Simulation summary

| Crystal | System | Method | Remark | Reaction energy (from the separated reactants to the adsorbed products) [eV] | Reaction energy (from the separated reactants to the separated products) [eV] |
|---|---|---|---|---|---|
| OH-terminated amorphous HfO₂ (6.7 OH nm⁻²) | reaction O-H* + HfCl4 → O-HfCl3* + HCl at a full inhibitor layer of phenylphosphonic acid (bound by PhPO3H2 + OH* → PC6H5O3* + H* + H2O; 3.3 per nm²), surface cell area 1.19 nm² | rev-vdW-DF2//r²SCAN+rVV10 | not checked against measurements; one patch of a glass that a learned potential made | -0.33 | -0.58 |